{"compound": "RbPuBr₆", "space_group": "C2/m, monoclinic", "method": "r2SCAN+rVV10", "net moment [μB/atom]": 0.0}
{"compound": "VPd9Ag2", "space_group": "P4/mmm", "method": "r²SCAN", "net moment [μB/atom]": 0.0}
{"compound": "Ni3Rh2Pt6", "space_group": "P-1", "method": "r²SCAN", "net moment [μB/atom]": 0.7}
{"compound": "RbFe₂Te₃", "space_group": "Cmcm, orthorhombic", "method": "r2SCAN+rVV10", "net moment [μB/atom]": 0.0}